DFT results

We ran DFT-PBEsol on InAl4P3Sb2 (space group R3m, rhombohedral) and found that its lowest ω_opt(Γ) (< 0 if imaginary) is 37.34 cm^-1.
We ran DFT-r2SCAN on the (001) surface of TaNbC2 (space group I41/amd) (4.4 Å film) and found that its average DOS within approximately ±0.2 eV of the Fermi level is 0.338 states/eV per atom.
We ran DFT-HSE06 on the (0 0 1) surface of monoclinic Y2O3 (5.6 Å film) and found that its ionization energy is 3.69 eV.
When the (0 1 0) surface of GaAlS2Se (space group Cm, monoclinic) (7.5 Å film) is calculated with r2SCAN+rVV10, the specific surface energy is 0.53 J/m^2.
When a 2D slab of TeSe2 (space group C2/m, monoclinic) (2 layers) is calculated with r2SCAN+D3(BJ) (remark: doubtful), the hole effective mass (harmonic mean over directions) is 0.296 mₑ.
When TiZn2Al5 (space group P-1, triclinic) is calculated with DFT-PBEsol, the volume is 15.7 Å³ per atom.
When InBNP (space group Cm, monoclinic) is calculated with DFT-HSE06, the average DOS within approximately ±0.2 eV of the Fermi level is 0.181 states/eV per atom.
We ran r2SCAN+rVV10 on a Sb-on-Ge substitution (Sb_{Ge}) (site 1 of 4) in Ni6PtGe4 (space group P3m1, trigonal) (1 in 12) and found that its ΔE_sub is -0.21 eV.
When a thin film exposing the (100) face of BaZn2Sb2 (about 13 Å thick (on the ordered crystal's own axes)) is calculated with DFT-r2SCAN, the work function is 3.70 eV.
We ran DFT (LDA) on a neutral Pt vacancy (next to 5 Pt and 5 Ti) in Ti3Pt5 (space group P4/mmm) (32-atom cell, Pt-rich) (remark: doubtful: it includes the strain energy of another functional's geometry) and found that its formation enthalpy is 2.26 eV.
We ran DFT-PBEsol on the (11-20) surface of NbAuAl (space group P-6m2) (10.9 Å film) and found that its average DOS within approximately ±0.2 eV of the Fermi level is 0.687 states/eV per atom.
We ran DFT-r2SCAN on the (1 0 0) surface of CdSnZn2Te4 (space group C2/m, monoclinic) (20.5 Å film) and found that its calculated band gap E_g is 0.00 eV.
When the (11-20) surface of Ca2H3Br (space group P-3m1, trigonal) (11.6 Å film) is calculated with DFT-HSE06, the calculated direct band gap is 2.914 eV.
When the (1 1 0) surface of FePdAl2 (space group P4/mmm, tetragonal) (6.2 Å film) is calculated with PBEsol+DMFT, the largest local d moment surviving at long times in the paramagnet is 1.396 μB, the highest instantaneous on-site magnetic moment of the d electrons is 2.048 μB and the m*/m_band is 2.612.
We ran r2SCAN+rVV10 on the (0 0 1) surface of Pt5Ni4 (space group C2/m, monoclinic) (7.6 Å film) and found that its work function is 4.83 eV.
We ran DFT-PBEsol on MgHg2ZnSe4 (space group I-42m, tetragonal) and found that its ρ is 6.319 g cm⁻³, its mean NN distance is 2.517 angstrom, its lattice parameter a is 5.985 angstrom, its lattice parameter c is 11.84 angstrom, its mean nearest-neighbour (NN) distance of mercury for a coordination number of 4 is 2.653 angstrom and its mean nearest-neighbour (NN) distance of magnesium for a coordination number of 4 is 2.583 angstrom.